Calculated properties

Formula; Space group; Method; Result
scandium iron nickel silicide (ScFeNiSi₂); #119; r²SCAN; "plasma frequency 3.03 eV; rms Fermi velocity 2.90 ×10⁵ m/s; resistivity times mean free path 16.4 ×10⁻¹⁶ Ω m²; lowest plasma frequency 2.96 eV; highest plasma frequency 3.17 eV; resistivity times mean free path along best axis 16.4 ×10⁻¹⁶ Ω m²"
LaMnOSe₂; #12; r²SCAN; "resistivity times mean free path along worst axis 51.7 ×10⁻¹⁶ Ω m²; spin polarisation of current 96 %"
francium niobium nickel sulfide (Fr₂NbNiS₄); #70; r2SCAN+rVV10; "nearest neighbours (Ni–S) 2.27 Å; nearest neighbours (Nb–S) 2.29 Å; nearest neighbours (Fr–S) 3.63 Å"
Pd3Cu2As; Cmmm; r²SCAN; volume 14.0 Å³/atom
CuPd2Te6; P-31m; r2SCAN+rVV10; "states at the Fermi level per eV per atom of its element (Cu 3d) 0.27; states at the Fermi level per eV per atom of its element (Pd 4d) 0.30; states at the Fermi level per eV per atom of its element (Te 5s) 0.030; states at the Fermi level per eV per atom of its element (Te 5p) 0.59"
intermetallic Y₃Pt₂AgIn₃; #189; r²SCAN; bulk modulus 98 GPa
strontium indium fluoride (Sr₂InF₇); #14; r2SCAN + SOC; "valence spin splitting 0.00 meV; valence spin splitting coefficient α 0.00 eV Å; conduction spin splitting 0.00 meV; conduction spin splitting coefficient α 0.00 eV Å"
KV(CO₃)₂; #2; r2SCAN+U; "energy above hull 0.0 meV/atom; density 2.86 g/cm³"